Q: What does r2SCAN give for YbThGe2O7 (C2, no. 5)?
A: The mean Bader basin volume (Yb) is 15.3 Å³, the mean Bader basin volume (Th) is 19.2 Å³, the mean Bader basin volume (Ge) is 8.0 Å³ and the mean Bader basin volume (O) is 16.1 Å³.

Task: estimate the r2SCAN result for Zr2GeSiSe2 (P-4m2, no. 115).
Answer: permittivity at 633 nm (ε1) 11 and permittivity at 633 nm (ε2) 12

Q: What does r2SCAN give for La2Rh2In (P4/mbm, no. 127)?
A: The width of hyperbolic range is 0.00 eV and the mean interband ε2 from 800 to 2500 nm is 47.

Task: estimate the r2SCAN result for Y2Ru3Ge5 (Ibam, no. 72).
Answer: absorption of a small sphere in water (400 to 700 nm) 10 μm²/μm³ and absorption of a small sphere in water (700 to 1350 nm) 5.0 μm²/μm³

Q: What does r2SCAN+rVV10 give for NiPdSe4 (P2/m, no. 10)?
A: The electrons per atom (filled shells, Ni 3d) is 8.6, the band centre from the Fermi level (filled shells, Ni 3d) is -2.80 eV, the electrons per atom (filled shells, Pd 4d) is 8.7, the band centre from the Fermi level (filled shells, Pd 4d) is -4.07 eV, the electrons per atom (filled shells, Se 4p) is 4.3 and the band centre from the Fermi level (filled shells, Se 4p) is -3.71 eV.

Task: estimate the r2SCAN result for Ti4GeSbN2 (P-6m2, no. 187).
Answer: mean Bader charge (Ti) 1.48 e, mean Bader charge (Ge) -1.09 e, mean Bader charge (Sb) -0.96 e and mean Bader charge (N) -1.93 e

Q: What does r2SCAN give for MnAg7 (Fm-3m, no. 225)?
A: The calculated band gap is 0.0 eV.

Q: What does r2SCAN+SOC give for FrCuBr3 (I4/mmm, no. 139)?
A: The r2SCAN gap with the coupling is 0.17 eV.